{"compound": "LaSbO4", "space_group": "P21/c", "system": "(001) surface, ending in O over LaO, from the bulk band edges", "method": "r²SCAN", "electron affinity (EA) [eV]": 2.2}
{"compound": "tetragonal ZnBeSe2 (zinc beryllium selenide)", "space_group": "P-4m2", "system": "(0 0 1) facet, terminated by half a plane of Zn, with Se beneath, from the bulk band edges", "method": "HSE", "electron affinity (EA) [eV]": 2.2}
{"compound": "Fe2P2O7", "space_group": "P-1", "system": "(001) surface, ending in 2 O over Fe, from the bulk band edges", "method": "r2SCAN+U", "electron affinity (EA) [eV]": 2.5}
{"compound": "cubic Ba2CaTeO6", "space_group": "Fm-3m", "system": "(1 1 0) facet, terminated by 2 O, with Ba2CaTeO2 beneath, from the bulk band edges", "method": "HSE", "electron affinity (EA) [eV]": 1.5}
{"compound": "trigonal Sr3Mg2Cu2As4 (strontium magnesium copper arsenide)", "space_group": "P-3m1", "system": "(01-11) facet, terminated by Sr (out of SrAs), with Cu, As (out of SrAs) and As beneath, from the bulk band edges", "method": "r²SCAN", "electron affinity (EA) [eV]": 1.5}
{"compound": "tetragonal Ti3Ni4Sb4 (titanium nickel antimonide)", "space_group": "I-42m", "system": "(1 1 0) facet, TiNi2Sb2-terminated, with Ni beneath, from the bulk band edges", "method": "HSE", "electron affinity (EA) [eV]": 4.1}
{"compound": "monoclinic Ba2P7Br", "space_group": "P2_1/m", "system": "(1 0 0) facet, Ba-terminated, with Br beneath, from the bulk band edges", "method": "HSE", "electron affinity (EA) [eV]": 2.0}
{"compound": "hexagonal SrNiO3 (strontium nickel oxide)", "space_group": "P6_3mc", "system": "(11-20) facet, O-terminated, with SrNiO beneath, from the bulk band edges", "method": "HSE", "electron affinity (EA) [eV]": 4.3}
{"compound": "monoclinic Sn3GeO5", "space_group": "P2_1", "system": "(1 0 1) facet, Sn-terminated, with Sn and 2 O beneath, from the bulk band edges", "method": "HSE", "electron affinity (EA) [eV]": 3.0}
{"compound": "triclinic GdAl22O34 (gadolinium aluminum oxide)", "space_group": "P-1", "system": "(0 0 1) facet, terminated by half a plane of GdO2, with 2 Al beneath, from the bulk band edges", "method": "r²SCAN", "electron affinity (EA) [eV]": 2.9}
{"compound": "monoclinic LaCuS2 (lanthanum copper sulfide)", "space_group": "P2_1/c", "system": "(0 0 1) facet, terminated by half a plane of S, with Cu beneath, from the bulk band edges", "method": "HSE", "electron affinity (EA) [eV]": 3.3}
{"compound": "brookite TiO2", "system": "(0 2 1) facet, terminated by 2 O, with Ti2O beneath, from the bulk band edges", "method": "HSE", "electron affinity (EA) [eV]": 4.5, "expt.": "TiO2 (phase not stated): electron affinity 4 eV"}
{"compound": "monoclinic FeAsS", "space_group": "P2_1/c", "system": "(0 0 1) facet, As-terminated, with S beneath, from the bulk band edges", "method": "HSE", "electron affinity (EA) [eV]": 4.2}
{"compound": "monoclinic Mg2Sn2AsP3", "space_group": "C2", "system": "(1 0 0) facet, terminated by half a plane of P, with MgSn beneath, from the bulk band edges", "method": "HSE", "electron affinity (EA) [eV]": 3.9}
{"compound": "tetragonal CdZnSn2As4 (cadmium zinc tin arsenide)", "space_group": "I-4", "system": "(0 0 1) facet, terminated by half a plane of As, with ZnSn beneath, from the bulk band edges", "method": "r2SCAN+rVV10", "electron affinity (EA) [eV]": 5.0}
{"compound": "triclinic BiNiO3 (bismuth nickel oxide)", "space_group": "P-1", "system": "(-1 1 2) facet, terminated by half a plane of O, with half a plane of O, 2 O and O beneath, from the bulk band edges", "method": "r2SCAN+U", "electron affinity (EA) [eV]": 5.0}
{"compound": "trirutile NiTa2O6", "system": "(1 0 0) facet, terminated by 3 O, with NiTa2 beneath, from the bulk band edges", "method": "r2SCAN+U", "electron affinity (EA) [eV]": 5.1}
{"compound": "YCu2O4", "space_group": "C2/c", "system": "(111) surface, ending in O over O and YO, from the bulk band edges", "method": "r²SCAN", "electron affinity (EA) [eV]": 4.9}
{"compound": "monoclinic Mg2ZnTe3 (magnesium zinc telluride)", "space_group": "Cc", "system": "(0 1 0) facet, MgZnTe2-terminated, with MgTe beneath, from the bulk band edges", "method": "r2SCAN+rVV10", "electron affinity (EA) [eV]": 3.3}
{"compound": "GaTi2V2Se8", "space_group": "Imm2", "system": "(011) surface, ending in Ti over 3 Se, from the bulk band edges", "method": "r²SCAN", "electron affinity (EA) [eV]": 3.9}
{"compound": "monoclinic AgAl(SO4)2", "space_group": "C2/m", "system": "(1 1 0) facet, terminated by half a plane of O, with S, half a plane of O and 2 O beneath, from the bulk band edges", "method": "r²SCAN", "electron affinity (EA) [eV]": 5.0}
{"compound": "monoclinic GdTa3O9 (gadolinium tantalum oxide)", "space_group": "C2/m", "system": "(1 0 0) facet, terminated by 2 Ta, with O beneath, from the bulk band edges", "method": "r²SCAN", "electron affinity (EA) [eV]": 3.5}
{"compound": "cubic WN2 (tungsten nitride)", "space_group": "Fd-3m", "system": "(3 1 1) facet, terminated by half a plane of N, with W beneath, from the bulk band edges", "method": "r²SCAN", "electron affinity (EA) [eV]": 4.6}
{"compound": "TiGeO4", "space_group": "Cmmm", "system": "(100) surface, ending in O over TiGeO2, from the bulk band edges", "method": "HSE", "electron affinity (EA) [eV]": 5.7}
{"compound": "Sr2FeUO6", "space_group": "P21/c", "system": "(10-1) surface, ending in O over O, from the bulk band edges", "method": "r2SCAN+U", "electron affinity (EA) [eV]": 3.6}
{"compound": "AgAuP3", "space_group": "C2/m", "system": "(010) surface, ending in half a plane of Ag over 2 P, from the bulk band edges", "method": "r²SCAN", "electron affinity (EA) [eV]": 3.3}
{"compound": "Zn2SnGeN4", "space_group": "I-4", "system": "(001) surface, ending in Zn (out of ZnSn) over 2 N, from the bulk band edges", "method": "HSE", "electron affinity (EA) [eV]": 3.2}
{"compound": "orthorhombic BaYAgSe2S", "space_group": "Cmcm", "system": "(0 1 1) facet, Ag-terminated, with Se beneath, from the bulk band edges", "method": "HSE", "electron affinity (EA) [eV]": 3.5}
{"compound": "trigonal BiGaTeO6", "space_group": "P312", "system": "(0001) facet, terminated by half a plane of Bi, with 3 O beneath, from the bulk band edges", "method": "HSE", "electron affinity (EA) [eV]": 2.2}
{"compound": "Y6OsI10", "space_group": "P-1", "system": "(010) surface, ending in I over I and YI, from the bulk band edges", "method": "r2SCAN+rVV10", "electron affinity (EA) [eV]": 3.9}
{"compound": "monoclinic Cd2Zn2Te3Se", "space_group": "C2", "system": "(1 1 -1) facet, Se-terminated, with CdZn beneath, from the bulk band edges", "method": "HSE", "electron affinity (EA) [eV]": 4.0}
{"compound": "CuTi2O2(PO4)2", "space_group": "P21/c", "system": "(10-2) surface, ending in O over Ti, from the bulk band edges", "method": "HSE", "electron affinity (EA) [eV]": 4.5}